First-principles data

DFT (r2SCAN) gives Nb2V3Mn in P63/mmc a ΔH$_{f}$ of -0.09 eV atom⁻¹.
DFT (r2SCAN) predicts that ScBC in P63/mmc has an unscreened Drude plasma energy of 4.70 eV, a lowest plasmon frequency of 21.43 eV, a plasmonic FOM (−Re ε/Im ε) at 633 nm of 0.10, a fraction of incident sunlight absorbed by an opaque specimen of 41 %, a visible light transmittance of a 10 nm film of 26 % and a hyperbolic window width of 0.00 eV.